Computed values

Calculations on Y2CrB2 (P42/mnm) with DFT-PBE yield a net spin moment of 0.04 μB/atom.
Calculations on cubic V-Ag compound VAg3 (Pm-3m, no. 221) (+0.5% uniaxial strain along [111]) with DFT-PBEsol yield a net spin moment of 0.88 μB/atom.
With PBE+U, we obtain for Na6CoO4 (P42/nmc) a net spin moment of 0.27 μB/atom.
Calculations on TiFeH2 (Cmmm) with DFT-PBE yield a net spin moment of 0.10 μB/atom.
Calculations on TiVO4 (P21/c) (-0.5% biaxial strain in the (001) plane) with DFT (r2SCAN) yield a net spin moment of 0.17 μB/atom.
Calculations on monoclinic copper indium aluminum oxide (CuIn2Al3O8) (Cm, no. 8) with DFT (r2SCAN) yield a net spin moment of 0.01 μB/atom.
When unstrained PtNi3 (Cu3Au type, Pm-3m) is measured, the saturation moment per atom is 0.415 μB (0 K, ordered state). Calculations on L12 PtNi3 (Pm-3m) (on the lattice of PtCu3) with DFT-PBEsol yield a net spin moment of 0.65 μB/atom.
Calculations on monoclinic hafnium zirconium vanadium nitride (HfZr6VN8) (P2/m, no. 10) with DFT (r2SCAN) yield a net spin moment of 0.12 μB/atom.
With DFT (LDA), we obtain for orthorhombic Co-Au-Ag compound CoAu2Ag (Pmm2, no. 25) a net spin moment of 0.44 μB/atom.
Calculations on α-VSO5 (P4/n) (spins ferromagnetic) with BLYP yield a net spin moment of 0.14 μB/atom.
With DFT (r2SCAN), we obtain for tetragonal Sr3Ru2O7 a net spin moment of 0.34 μB/atom.
With DFT (r2SCAN), we obtain for tetragonal sodium manganese bismuth oxide (NaMn2BiO4) (P4/nmm, no. 129) a net spin moment of 0.00 μB/atom.
In experiments on Ni (Fm-3m), the saturation moment per atom is 0.6 μB (bulk). Calculations on tetragonal Ni (I4/mmm, no. 139) with DFT (LDA) yield a net spin moment of 0.58 μB/atom.
With DFT (r2SCAN), we obtain for Mn2Co3NiO6 (C2/m) a net spin moment of 0.25 μB/atom.
Calculations on orthorhombic Hf-Mn-Zn compound HfMnZn (Ama2, no. 40) with DFT-PBE yield a net spin moment of 0.16 μB/atom.
With DFT (LDA), we obtain for orthorhombic Hf3VCN3 (Amm2, no. 38) (+4.5% shear strain between [010] and [001]) a net spin moment of 0.02 μB/atom.